Computed values

HSE06 on r2SCAN geometries predicts that an O atom (bonded to 2 In and 2 Zn; 3.67 Å from the defect) (the higher in coupling of 2 such) at interstitial H (charge +1; as a hydroxyl; nearest metals Zn at 2.5 Å, Zn at 2.5 Å, In at 2.8 Å, In at 2.8 Å and Ga at 2.9 Å) in amorphous InGaZnO4 of low density (5.24 g/cm³) (remark: such values missed their lab check; a learned potential made the glass; includes a lasting rearrangement of the glass) has a ¹⁷O QCC (C_Q) of 2.79 MHz.
r2SCAN meta-GGA predicts that an O atom (bonded to 1 Ga and 3 Zn; to 1 Ga and 2 Zn without the defect; 3.97 Å from the defect) at an O vacancy (charge 0; the missing O was bonded to 1 In and 3 Zn; nearest metals In at 1.7 Å, Zn at 2.0 Å, Zn at 2.3 Å, Zn at 2.5 Å and Zn at 3.4 Å) in amorphous In-Ga-Zn-O (In:Ga:Zn = 3:1:2) (remark: such values missed their lab check; a learned potential made the glass; it may ionize in a larger cell) has a ¹⁷O QCC (C_Q) of 5.02 MHz and an EFG tensor asymmetry of 0.29.
LAK on r2SCAN geometries gives an O atom (bonded to 1 In, 2 Ga and 1 Zn; 3.14 Å from the defect) at an O vacancy (charge 0; the missing O was bonded to 1 In, 1 Ga and 1 Zn; nearest metals Zn at 1.5 Å, Ga at 1.6 Å, In at 2.5 Å, Ga at 3.1 Å and Ga at 3.1 Å) in amorphous In-Ga-Zn-O (In:Ga:Zn = 1:3:2) (remark: such values missed their lab check; a learned potential made the glass) a ¹⁷O QCC (C_Q) of -2.70 MHz.
r2SCAN meta-GGA predicts that an O atom (bonded to 2 In and 2 Zn; 3.06 Å from the defect) at interstitial H (charge -1; as H on metal; nearest metals Ga at 1.6 Å, Zn at 2.4 Å, In at 2.7 Å, In at 3.3 Å and In at 3.3 Å) in amorphous In-Ga-Zn oxide (In:Ga:Zn = 2:1:1) (remark: such values missed their lab check; a learned potential made the glass; usually not the lowest form at this charge) has a ¹⁷O QCC (C_Q) of 2.46 MHz and an EFG tensor asymmetry of 0.30.